Simulation summary

## tetragonal PuRhIrGe$_2$ (I$\bar{4}$m2, no. 119)
r²SCAN results
total magnetic moment per atom: 1.11 μ_B/atom